Calculated properties

1. InGaZnO₄ quenched into the amorphous state at 3 K ps⁻¹, Zn atom (bonded to 5 O; 2.83 Å from the defect) at an O vacancy (charge +2; the missing O was bonded to 1 In, 1 Ga and 1 Zn; nearest metals Zn at 2.3 Å, Zn at 2.8 Å, Ga at 3.0 Å, Ga at 3.0 Å and In at 3.2 Å): r²SCAN (remark: not checked against measurements; a learned potential made the glass; without the cell's charged background, about 0.2 eV higher per unit of positive charge; with the core hole its sign may differ) initial-state Zn 1s core-level binding energy shift relative to the Zn average in the defect-free film 0.21 eV, defect-induced initial-state shift in the Zn 1s binding energy of the same atom 0.03 eV